First-principles data

crystal	theory	nearest surface Al distance from adsorbate H [Å]
H* on Al-terminated NiAl(100) (* = surface-bound atom)	rev-vdW-DF2	1.60